## monoclinic ZrO2 (P21/c), interstitial F, charge -1, C1 symmetry, atom: the defect's F, with 3 Zr and 6 O as neighbours
DFT-r2SCAN results
largest eigenvalue of the on-site force-constant matrix (all other atoms held fixed): 13.9 eV/Å²
middle eigenvalue of the on-site force-constant matrix with all other atoms held fixed: 10.4 eV/Å²
self-force constant along the softest principal axis with the rest of the lattice frozen: 3.93 eV/Å²

## 4H-SiC, B substituting for Si next to an O interstitial defect (B_Si–O_i), 4H polytype, charge -1, Cs symmetry, atom: the defect's O, with 1 C and 1 B as neighbours
DFT-r2SCAN results
largest eigenvalue of the on-site force-constant matrix (all other atoms held fixed): 57.4 eV/Å²
middle eigenvalue of the on-site force-constant matrix with all other atoms held fixed: 18.0 eV/Å²
self-force constant along the softest principal axis with the rest of the lattice frozen: 2.50 eV/Å²

## rhombohedral perovskite LaAlO3, Si substituting for Al next to a H interstitial defect (Si_Al–H_i), charge 0, C1 symmetry, atom: the defect's Si, with 6 O as neighbours
DFT-r2SCAN results
remark: may depend on the cell's size and k-points
largest eigenvalue of the on-site force-constant matrix (all other atoms held fixed): 33.1 eV/Å²
middle eigenvalue of the on-site force-constant matrix with all other atoms held fixed: 22.0 eV/Å²
self-force constant along the softest principal axis with the rest of the lattice frozen: 21.4 eV/Å²

## ferroelectric orthorhombic HfO2, Al substituting for Hf next to N substituting for O (Al_Hf–N_O), charge +3, at a 3-fold site of O, C1 symmetry, atom: the defect's N, with 2 O and 1 Al as neighbours
DFT-r2SCAN results
largest eigenvalue of the on-site force-constant matrix (all other atoms held fixed): 45.6 eV/Å²
middle eigenvalue of the on-site force-constant matrix with all other atoms held fixed: 29.3 eV/Å²
self-force constant along the softest principal axis with the rest of the lattice frozen: 9.06 eV/Å²

## HfZrO4 (Pc), C on O's site next to Ti on Hf's site, polar orthorhombic phase, Hf and Zr in alternate (001) planes, charge +2, at a 3-fold site of O, C1 symmetry, atom: the defect's C, with 2 O, 1 Ti and 1 Hf as neighbours
DFT-r2SCAN results
largest eigenvalue of the on-site force-constant matrix (all other atoms held fixed): 31.9 eV/Å²
middle eigenvalue of the on-site force-constant matrix with all other atoms held fixed: 16.1 eV/Å²
self-force constant along the softest principal axis with the rest of the lattice frozen: 15.8 eV/Å²

## cubic BN, S substituting for N next to a H interstitial defect (S_N–H_i), charge 0, C3v symmetry, atom: the defect's H, with 1 B as neighbours
DFT-r2SCAN results
largest eigenvalue of the on-site force-constant matrix (all other atoms held fixed): 30.3 eV/Å²
middle eigenvalue of the on-site force-constant matrix with all other atoms held fixed: 12.9 eV/Å²
self-force constant along the softest principal axis with the rest of the lattice frozen: 12.8 eV/Å²
decrease in harmonic zero-point energy on replacing hydrogen with deuterium: 117 meV

## GaN, Al substituting for Ga next to a native N interstitial (Al_Ga–N_i), charge +2, C1 symmetry, atom: the defect's Al, with 4 N as neighbours
DFT-r2SCAN results
largest eigenvalue of the on-site force-constant matrix (all other atoms held fixed): 27.2 eV/Å²
middle eigenvalue of the on-site force-constant matrix with all other atoms held fixed: 24.5 eV/Å²
self-force constant along the softest principal axis with the rest of the lattice frozen: 14.1 eV/Å²